Simulation summary

Crystal	Symmetry	Case	Method	Remark	Result
InAl3As4	P-43m	K on In's site, an ordered alloy, in the growth that favours it most, with chemical potentials relative to the elements of -1.18 eV for K and -0.63 eV for In	r²SCAN with HSE06 band edges	not checked against measurements	formation energy with Fermi level at valence band top (charge +1) 3.33 eV; formation energy with Fermi level at valence band top (charge 0) 3.79 eV; formation energy with Fermi level at valence band top (charge -1) 4.54 eV; formation energy with Fermi level at valence band top (charge -2) 5.85 eV; formation energy with Fermi level in mid gap 3.47 eV
S3SeZn4	P-43m, no. 215	Rh substituting for Zn, alloy with ordered site occupancies, growth conditions best suited to forming the defect, μ_Rh − μ_Rh(elemental) = -0.14 eV, μ_Zn − μ_Zn(elemental) = -0.94 eV	r²SCAN with HSE06 band edges	not checked against measurements	formation energy with Fermi level at valence band top (charge +2) 0.82 eV; formation energy with Fermi level at valence band top (charge +1) 1.03 eV; formation energy with Fermi level at valence band top (charge 0) 1.72 eV; formation energy with Fermi level at valence band top (charge -1) 3.90 eV; formation energy with Fermi level at valence band top (charge -2) 7.01 eV; formation energy with Fermi level at valence band top (charge -3) 10.49 eV
MgZnSe2	P-4m2	Sr on Mg's site, an ordered alloy, in the growth that favours it most, with chemical potentials relative to the elements of -3.08 eV for Sr and -1.29 eV for Mg	r²SCAN+rVV10 with HSE06 band edges	not converged with the cell's size; not checked against measurements	formation energy with Fermi level at valence band top (charge +2) 1.67 eV; formation energy with Fermi level at valence band top (charge 0) 1.50 eV; formation energy with Fermi level in mid gap 1.50 eV
MgZn3Se4	P-43m	Pd on Zn's site, an ordered alloy, in the growth that favours it most, with chemical potentials relative to the elements of -0.17 eV for Pd and -1.09 eV for Zn	r²SCAN with HSE06 band edges	an unsure finite-size correction; not checked against measurements	formation energy with Fermi level at valence band top (charge +3) 1.87 eV
InAl3P4	P-43m	interstitial Ag, an ordered alloy, in the growth that favours it most, with chemical potentials relative to the elements of 0 eV for Ag	r²SCAN with HSE06 band edges	a lower state may be missing; the defect may not keep this charge in a larger cell; not checked against measurements	formation energy with Fermi level at valence band top (charge +2) 1.58 eV
orthorhombic strontium bismuth tantalum oxide	Cmc21, no. 36	Ga substituting for Ta, under the most favourable growth conditions for the dopant, Δμ_Ga = -3.65 eV and Δμ_Ta = -8.85 eV relative to the elemental phases	r²SCAN with HSE06 band edges	not checked against measurements	formation energy with Fermi level at valence band top (charge 0) 2.75 eV; formation energy with Fermi level at valence band top (charge -2) 4.71 eV; formation energy with Fermi level in mid gap 0.94 eV
cristobalite-like germanium(IV) selenide	I-42d, no. 122	Ru substituting for Ge, Δμi = 0 for all elements, relative to the elemental phases	DFT-HSE06	a lower state may be missing; a hybrid suits this metal reservoir poorly; not checked against measurements	formation energy with Fermi level at valence band top (charge -1) 2.73 eV
tetraboron carbide	Cm, no. 8	O interstitial defect, at the chemical-potential limit giving the lowest formation energy, Δμ(O) = -4.32 eV (elemental reference)	r²SCAN with HSE06 band edges	a lower state may be missing; the defect may not keep this charge in a larger cell; not checked against measurements	formation energy with Fermi level at valence band top (charge +1) 3.19 eV
cubic scandium sesquioxide	Ia-3, no. 206	Re substituting for Sc, Wyckoff 8a site with 6 O neighbours, mean distance 2.12 Å, chemical potentials set to the elemental phases	DFT-HSE06	a hybrid suits this metal reservoir poorly; not checked against measurements	formation energy with Fermi level at valence band top (charge 0) 7.79 eV; formation energy with Fermi level at valence band top (charge -1) 13.04 eV; formation energy with Fermi level at valence band top (charge -2) 18.46 eV
hafnium zirconate	P-1, no. 2	Mn interstitial defect, ordered alloy, chemical potentials referenced to the elemental phases	DFT-HSE06	a lower state may be missing; a hybrid suits this metal reservoir poorly; not checked against measurements	formation energy with Fermi level at valence band top (charge 0) 3.71 eV; formation energy with Fermi level at valence band top (charge -1) 8.65 eV
ferroelectric LiTaO3	R3c	Rh on Li's site, with the pure elements as reservoirs	DFT-HSE06	a hybrid suits this metal reservoir poorly; not checked against measurements	formation energy with Fermi level at valence band top (charge 0) 4.78 eV; formation energy with Fermi level at valence band top (charge -2) 14.04 eV
BiSbTe3	P2/m, no. 10	Li substituting for Bi, alloy with ordered site occupancies, growth conditions best suited to forming the defect, μ_Li − μ_Li(elemental) = -1.77 eV, μ_Bi − μ_Bi(elemental) = -0.67 eV	r²SCAN+rVV10 with HSE06 band edges	an unsure finite-size correction; not checked against measurements	formation energy with Fermi level at valence band top (charge -2) 0.57 eV; formation energy with Fermi level in mid gap -0.04 eV
bromellite (beryllium monoxide)	-	Ag interstitial defect, at the chemical-potential limit giving the lowest formation energy, Δμ(Ag) = 0 eV (elemental reference)	r²SCAN with HSE06 band edges	a lower state may be missing; an unsure finite-size correction; not checked against measurements	formation energy with Fermi level at valence band top (charge +3) 3.84 eV; formation energy with Fermi level at valence band top (charge +2) 4.40 eV
AlGa3P4	P-43m, no. 215	Cr interstitial defect, ordered alloy, at the chemical-potential limit that minimizes the defect formation energy, μ_Cr = -0.19 eV referenced to the element	r²SCAN with HSE06 band edges	a lower state may be missing; the defect may not keep this charge in a larger cell; an unsure finite-size correction; not checked against measurements	formation energy with Fermi level at valence band top (charge +3) 1.20 eV
B1 lead monosulfide	-	Re substituting for Pb, under the most favourable growth conditions for the dopant, Δμ_Re = 0 eV and Δμ_Pb = -0.31 eV relative to the elemental phases	r²SCAN+rVV10 with HSE06 band edges	not checked against measurements	formation energy with Fermi level at valence band top (charge +5) 1.37 eV; formation energy with Fermi level at valence band top (charge +2) 1.28 eV; formation energy with Fermi level in mid gap 2.09 eV
Al7N8Sc	Cm, no. 8	Au interstitial defect, ordered alloy, at the chemical-potential limit that minimizes the defect formation energy, μ_Au = 0 eV referenced to the element	r²SCAN with HSE06 band edges	a lower state may be missing; the defect may not keep this charge in a larger cell; an unsure finite-size correction; not checked against measurements	formation energy with Fermi level at valence band top (charge +5) 3.45 eV; formation energy with Fermi level at valence band top (charge +4) 2.80 eV
rhombohedral BaTiO3	R3m	Sr on Ti's site, with the pure elements as reservoirs	DFT-HSE06	a hybrid suits this metal reservoir poorly; not checked against measurements	formation energy with Fermi level at valence band top (charge 0) 6.85 eV
zircon (ZrSiO4)	-	Au interstitial defect, at the chemical-potential limit giving the lowest formation energy, Δμ(Au) = 0 eV (elemental reference)	r²SCAN with HSE06 band edges	a lower state may be missing; not checked against measurements	formation energy with Fermi level at valence band top (charge +2) 1.53 eV; formation energy with Fermi level at valence band top (charge +1) 3.22 eV; formation energy with Fermi level at valence band top (charge 0) 7.81 eV; formation energy with Fermi level in mid gap 6.45 eV
Mg3CdTe4	P-43m	interstitial C, an ordered alloy, with the pure elements as reservoirs	DFT-HSE06	a lower state may be missing; not checked against measurements	formation energy with Fermi level at valence band top (charge -1) 7.39 eV; formation energy with Fermi level at valence band top (charge -2) 9.83 eV
cubic cadmium(II) telluride	-	Ir substituting for Cd, under the most favourable growth conditions for the dopant, Δμ_Ir = 0 eV and Δμ_Cd = -0.52 eV relative to the elemental phases	r²SCAN+rVV10 with HSE06 band edges	not checked against measurements	formation energy with Fermi level at valence band top (charge +3) 2.27 eV; formation energy with Fermi level at valence band top (charge +2) 1.95 eV; formation energy with Fermi level at valence band top (charge +1) 2.24 eV; formation energy with Fermi level at valence band top (charge 0) 2.60 eV; formation energy with Fermi level at valence band top (charge -1) 4.02 eV; formation energy with Fermi level in mid gap 2.60 eV
AlAs8Ga7	F-43m, no. 216	Ta substituting for Ga, ordered alloy, lattice site 4a, coordination shell As ×4 at avg. 2.46 Å, best-case growth for forming this defect, Δμ(Ta) = -0.51 eV, Δμ(Ga) = -0.14 eV w.r.t. the pure elements	r²SCAN with HSE06 band edges	not checked against measurements	formation energy with Fermi level at valence band top (charge +2) 1.79 eV; formation energy with Fermi level at valence band top (charge +1) 2.03 eV; formation energy with Fermi level at valence band top (charge 0) 2.63 eV; formation energy with Fermi level at valence band top (charge -2) 6.59 eV; formation energy with Fermi level in mid gap 2.63 eV
Al3GaP4	P-43m, no. 215	Ir substituting for Al, ordered alloy, chemical potentials referenced to the elemental phases	DFT-HSE06	a hybrid suits this metal reservoir poorly; not checked against measurements	formation energy with Fermi level at valence band top (charge -2) 6.32 eV
Al8As7Sb	F-43m, no. 216	Co substituting for Al, ordered alloy, 16e site, 3 As + 1 Sb neighbours at a mean 2.49 Å, most favourable growth conditions, Δμ_Co = -0.55 eV and Δμ_Al = -0.53 eV relative to the elements	r²SCAN with HSE06 band edges	not checked against measurements	formation energy with Fermi level at valence band top (charge +2) 2.17 eV; formation energy with Fermi level at valence band top (charge 0) 2.02 eV; formation energy with Fermi level at valence band top (charge -1) 2.78 eV; formation energy with Fermi level at valence band top (charge -2) 4.83 eV; formation energy with Fermi level in mid gap 1.96 eV
anosovite-type tritantalum pentanitride	-	vanadium substituting for Ta, Wyckoff position 8f, coordinated by 6 N at 2.09 Å on average, μ_V − μ_V(element) = -1.69 eV and μ_Ta − μ_Ta(element) = -1.68 eV	r²SCAN with HSE06 band edges	not checked against measurements	formation energy with Fermi level at valence band top (charge +4) -0.86 eV; formation energy with Fermi level at valence band top (charge +3) 0.07 eV; formation energy with Fermi level at valence band top (charge +2) 1.12 eV; formation energy with Fermi level at valence band top (charge 0) 1.67 eV; formation energy with Fermi level at valence band top (charge -1) 3.37 eV; formation energy with Fermi level at valence band top (charge -2) 5.25 eV
stibnite Sb2S3	Pnma	B on Sb's site, on the 4c site with 6 S neighbours at a mean 2.84 Å, with the pure elements as reservoirs	DFT-HSE06	a lower state may be missing; not checked against measurements	formation energy with Fermi level at valence band top (charge -2) 3.13 eV
2H-tungsten(IV) sulfide	-	C substituting for W, under the most favourable growth conditions for the dopant, Δμ_C = 0 eV and Δμ_W = -2.74 eV relative to the elemental phases	r²SCAN+rVV10 with HSE06 band edges	an unsure finite-size correction; not checked against measurements	formation energy with Fermi level at valence band top (charge -3) 8.82 eV
Ge4S3Se	P-1, no. 2	Sb substituting for S, ordered alloy, 2i site, 3 Ge neighbors at 2.44 Å on average, most favorable growth conditions for the defect, Δμ_Sb = 0 eV, Δμ_S = -0.6 eV relative to the elements	r²SCAN+rVV10 with HSE06 band edges	the defect may not keep this charge in a larger cell; not checked against measurements	formation energy with Fermi level at valence band top (charge +3) 1.51 eV; formation energy with Fermi level at valence band top (charge +2) 1.30 eV
monoclinic As2Se3	P21/c	Ni on As's site, on the 4e site with 3 Se neighbours at a mean 2.42 Å, in the growth that favours it most, with chemical potentials relative to the elements of -0.76 eV for Ni and -0.11 eV for As	r²SCAN+rVV10 with HSE06 band edges	the defect may not keep this charge in a larger cell; not checked against measurements	formation energy with Fermi level at valence band top (charge +2) 1.52 eV
silicon carbodiimide nitride	Aea2, no. 41	vanadium substituting for C, μ_V − μ_V(elemental) = -2.71 eV, μ_C − μ_C(elemental) = 0 eV	r²SCAN with HSE06 band edges	the host itself is unstable; the chemical potentials are unsure; not converged with the cell's size; not checked against measurements	formation energy with Fermi level at valence band top (charge +1) 1.51 eV; formation energy with Fermi level at valence band top (charge 0) 3.99 eV; formation energy with Fermi level at valence band top (charge -1) 7.77 eV; formation energy with Fermi level at valence band top (charge -2) 11.82 eV; formation energy with Fermi level in mid gap 3.99 eV
zinc-blende GaP	F-43m	Ce on Ga's site, in the growth that favours it most, with chemical potentials relative to the elements of -3.47 eV for Ce and -0.95 eV for Ga	r²SCAN with HSE06 band edges	not checked against measurements	formation energy with Fermi level at valence band top (charge +1) 2.55 eV; formation energy with Fermi level at valence band top (charge 0) 3.10 eV; formation energy with Fermi level at valence band top (charge -1) 5.51 eV; formation energy with Fermi level at valence band top (charge -2) 8.22 eV; formation energy with Fermi level in mid gap 3.10 eV
hawleyite (cadmium monosulfide)	-	Bi substituting for S, Δμi = 0 for all elements, relative to the elemental phases	DFT-HSE06	an unsure finite-size correction; not checked against measurements	formation energy with Fermi level at valence band top (charge +5) 1.26 eV
HfO2	P42/nmc	interstitial Co, in the growth that favours it most, with chemical potentials relative to the elements of 0 eV for Co	r²SCAN with HSE06 band edges	a lower state may be missing; not checked against measurements	formation energy with Fermi level at valence band top (charge 0) 4.73 eV; formation energy with Fermi level at valence band top (charge -2) 15.28 eV; formation energy with Fermi level at valence band top (charge -3) 20.19 eV; formation energy with Fermi level in mid gap 2.93 eV